r2SCAN run on CuPt6Ni [C2/m] finished: Js = 0.28 T, spin polarization at the Fermi level = -26 %